When calcium hexafluoroplumbate (CaPbF6) (space group R-3) is calculated with DFT-PBEsol (remark: doubtful: it relaxed to a cell whose proportions differ from the given one's by over 8%), the softest optical mode frequency at q = 0 (negative if unstable) is 59.43 cm^-1, the average ε∞ is 2.178, the mean long-wavelength refractive index is 1.476 and the extraordinary minus ordinary refractive index is 0.008.

When CaB2GeO6 (space group R-3) is calculated with DFT-PBEsol, the VRH shear modulus G is 70.82 GPa, the isotropic Young's modulus in the Voigt–Reuss–Hill (VRH) scheme is 181.2 GPa, the elastic constant C11 is 321.1 GPa, the elastic constant C12 is 95.23 GPa and the elastic constant C13 is 79.25 GPa.